- rhombohedral CaLa2SnO6 in #148: HSE06 hybrid DFT formation energy -2.90 eV/atom
- monoclinic RbCa2Cl5 in #12: r2SCAN+rVV10 net magnetic moment 0.00 μB/atom
- cubic Fe3Co4Ni16B6 (111) surface in #216: r2SCAN meta-GGA (remark: on the Ni side of (111), O next to Fe, H to Co, Fe and Ni) energy of H2O's fragments side by side in r2SCAN -0.31 eV
- cubic Rb2NaGdH6 in #225: an estimate of Ce³⁺'s light (r2SCAN+U ΔSCF and a learned potential's force constants, scaled to measurement) estimated energy of Ce³⁺'s 5d-4f emission 1.90 eV
- monoclinic Sr23MoSi7PO8 in #6: r2SCAN+rVV10 largest atomic moment 2.30 μB, magnetisation 0.00 T, lead of parallel spins over the best other order -26 meV per magnetic atom
- hexagonal PtGa (11-20) surface in #194: r2SCAN meta-GGA surface energy 1.27 J/m2
- Ca4PdSe3 in R-3m: HSE06 hybrid DFT calculated band gap 0.86 eV
- orthorhombic Ca2BiVO6 in #36: HSE06 hybrid DFT calculated band gap 4.21 eV
- hexagonal MgWN2 in #187: HSE06 hybrid DFT calculated band gap 1.46 eV
- rhombohedral CaHf2N2 (01-15) surface in #166: r2SCAN meta-GGA surface energy 1.24 J/m2
- InSeS in P21/c: HSE06 hybrid DFT calculated band gap 2.12 eV
- tetragonal Sc2GaSi2 (221) surface in #127: r2SCAN meta-GGA surface energy 1.23 J/m2
- tetragonal K2BaGa4Si8Te24 in #89: r2SCAN+rVV10 shear modulus 9 GPa, Young's modulus 23 GPa
- Al47PbSi16 in I4/mmm: r2SCAN meta-GGA formation energy 0.19 eV/atom
- NaLi2As in Fm-3m: r2SCAN+rVV10 density 2.87 g/cm³, energy above competing phases 13 meV/atom, cohesive energy 2.57 eV/atom
- trigonal Mn2Be6Si in #164: r2SCAN meta-GGA net magnetic moment 0.00 μB/atom
- tetragonal Ba3YIn2O4 in #111: GGA-PBEsol net magnetic moment 0.00 μB/atom
- tetragonal LaRhPdSi2 in #119: r2SCAN meta-GGA mean energy of a set of vacancies 1.54 eV
- orthorhombic SrLaCuTiO6 in #51: r2SCAN+U density 6.11 g/cm³, energy above competing phases 16 meV/atom, states at Fermi level 0.01 per eV per atom
- orthorhombic Cr2HfO8 in #63: r2SCAN+rVV10 formation energy -2.15 eV/atom
- tetragonal PbNi6O7 in #129: r2SCAN+U largest atomic moment 1.66 μB, magnetisation 0.00 T, lead of parallel spins over the best other order -104 meV per magnetic atom
- orthorhombic NaGaSe2 in #43: r2SCAN+rVV10 volume 24.9 Å³/atom
- tetragonal Zr2MoSi4As2 in #139: r2SCAN meta-GGA largest atomic moment 0.69 μB, magnetisation 0.00 T, size of the spin polarisation at Fermi level 0.00 %, lead of parallel spins over the best other order -24 meV per magnetic atom
- tetragonal Hg4BeSe5 (110) surface in #82: r2SCAN meta-GGA surface energy 0.30 J/m2
- orthorhombic Ba2ZnNiO5 in #38: r2SCAN+U bulk modulus 85 GPa
- monoclinic CaLaNiTaO6 (102) surface in #4, against: GaAs: HSE06, as a correction to r2SCAN+U (remark: about 1.3 eV more on a face of like energy) ionisation energy by HSE06 5.89 eV, electron affinity by HSE06 0.60 eV
- Li4GaAl3Te4Se4 in P1: an optimally tuned hybrid with spin-orbit coupling calculated band gap 3.44 eV
- Li3TlF6 in P21/c: HSE06 hybrid DFT calculated least direct gap 5.44 eV
- monoclinic SrLa16Au24Al7 in #8: r2SCAN meta-GGA net magnetic moment 0.00 μB/atom
- YPt2Ga in P63/mmc, interstitial He: r2SCAN meta-GGA change of the cell's net moment with one He atom added 0.00 μB
- hexagonal CsYO2 in #194: r2SCAN+rVV10 bulk modulus 90 GPa
- monoclinic MoIrPd (001) surface in #10: r2SCAN meta-GGA work function 4.78 eV